DFT results

Sr2BrCl2I (No. 187) by WC (remark: doubtful: it includes the strain energy of another functional's geometry) => E_mix (ref. Sr2Br3I and Sr2Cl3I, both P-6m2) 1.428 meV per atom